formula; case; theory; remark; log10 of the site-normalised net rate (s⁻¹) at 150 °C, parallel reactions not considered; log10 of the site-normalised net rate (s⁻¹) at 250 °C, parallel reactions not considered; log10 of the site-normalised net rate (s⁻¹) at 350 °C, parallel reactions not considered; log10 of the site-normalised net rate (s⁻¹) at 450 °C, parallel reactions not considered
non-crystalline SiO2 with 4.1 OH nm⁻², on which O-H* + MoOF4 → O-MoOF3* + HF has taken place; reaction MoOF3* + H2 → MoHOF2* + HF, 1.45 nm² surface unit cell, gas-phase pressure of 10 Pa; transition-state theory on optB88-vdW//r2SCAN+rVV10; "not checked against measurements; one patch of a glass that a learned potential made; the slab has a lower form"; -18.2; -14.3; -11.6; -9.7